Simulation summary

crystal; space group; case; functional; result
HfNb2CN2; Immm; -; GGA-PBEsol; E_f -1.22 eV atom⁻¹
NbSe7TeW3; No. 156; -; r2SCAN+rVV10; electronic density of states near the Fermi level (within about 0.4 eV) 0.252 states/eV per atom
SrIr3B2; P6/mmm; on the lattice of BaIr3B2; HSE06 hybrid DFT; calculated energy gap 0.00 eV
BaCaTe3Zn; No. 63; -; r2SCAN meta-GGA; V/N 33.7 Å³ per atom